DFT results

Task: estimate the r2SCAN+rVV10 result for the reaction Rh(acac)3 → C15H20O6Rh* + H* (by C-H scission; Rh(acac)3 = tris(acetylacetonato)rhodium) on bare Cu(111) (1.48 nm² cell).
Answer: d_TS(C–H) of the bond cleaved in the reaction 1.54 Å, lower limit on the imaginary-mode wavenumber at the TS 1060 cm-1 and zero-point energy correction to the transition-state energy relative to the separated reactants -0.24 eV

Task: estimate the ωB97M-V//r2SCAN+rVV10 result for the reaction AlH3(NMe3) → AlH3* + NMe3 (AlH3(NMe3) = trihydrido(trimethylamine)aluminium) at a full inhibitor layer of (dimethylamino)trimethylsilane (bound by SiMe3(NMe2) + H* → SiC3H9* + C2H7N; 2.8 per nm²), less one molecule per cell, on non-crystalline SiO₂ with 4.1 surface OH groups per square nanometer (1.45 nm² cell) (remark: not checked against measurements; from a constrained structure, not a true saddle; one patch of a glass that a learned potential made; the products lie above the transition state; the slab has a lower form).
Answer: transition-state energy relative to the separated reactants -0.16 eV and E_TS(inhibited) − E_TS(uninhibited), each at its best site 0.10 eV

Task: estimate the r2SCAN+rVV10 result for the reaction C2F3O2* + H2O → CF3COOH + OH* at a full inhibitor layer of CF3COOH (bound by CF3COOH + OH* → C2O2F3* + H2O; 4.2 per nm²) on non-crystalline HfO₂ with 6.7 surface OH groups per square nanometer (1.19 nm² cell) (remark: this method missed its lab check on layers' densities and losses; one patch of a glass that a learned potential made).
Answer: energy change of reaction from isolated reactants to adsorbed products 0.18 eV and ΔE_rxn (separated reactants → separated products) 1.21 eV

Task: estimate the transition-state theory on rev-vdW-DF2//r2SCAN+rVV10 result for the reaction [C6H5S]* + Mo(CO)6 → [C6H5S]Mo(CO)5* + CO at a full inhibitor layer of benzenethiol (bound by PhSH → C6H5S* + ½ H2; 2.8 per nm²) on TiN (100), bare (1.78 nm² cell, gas at 10 Pa) (remark: not checked against measurements; an unconfirmed saddle; its electronic state is in doubt; with estimated vibrations).
Answer: Arrhenius E_a of the reaction from the adsorbed state at 250 °C 1.16 eV and lg(k/s⁻¹) for the reaction starting from the adsorbed state, 250 °C -0.6

Q: What does transition-state theory on optB88-vdW//r2SCAN+rVV10 give for the reaction Ru(tmm)(CO)3 → Ru(tmm)(CO)2* + CO* (Ru(tmm)(CO)3 = tricarbonyl(trimethylenemethane)ruthenium) at a full inhibitor layer of benzoic acid (bound by PhCOOH → C7H5O2* + ½ H2; 1.9 per nm²), less one molecule per cell, on bare Ru(0001) (1.57 nm² cell, gas at 10 Pa) (remark: not checked against measurements; from a constrained structure, not a true saddle; the product can fall back, so it assumes a further step that takes 1 s; with estimated vibrations)?
A: The log10 of the net rate per site in s⁻¹ at 150 °C, ignoring competing reactions is 3.4, the log10 of the net rate per site in s⁻¹ at 250 °C, ignoring competing reactions is 2.8 and the log10 of the net rate per site in s⁻¹ at 350 °C, ignoring competing reactions is 2.3.

Q: What does transition-state theory on optB88-vdW//r2SCAN+rVV10 give for the reaction Hf(NMe2)4 → Hf(NMe2)3* + NMe2* (Hf(NMe2)4 = tetrakis(dimethylamido)hafnium) at a full inhibitor layer of pinacolborane (bound by HBpin → BC6H12O2* + ½ H2; 2.7 per nm²) on clean tungsten (110) surface (1.48 nm² cell, gas at 10 Pa) (remark: not checked against measurements; from a constrained structure, not a true saddle; the final products' energy is unknown; the inhibitors move aside, over an unknown barrier; with estimated vibrations)?
A: The log10 of the net rate per site in s⁻¹ at 150 °C, ignoring competing reactions is -56.6, the log10 of the net rate per site in s⁻¹ at 250 °C, ignoring competing reactions is -47.1 and the log10 of the net rate per site in s⁻¹ at 350 °C, ignoring competing reactions is -40.7.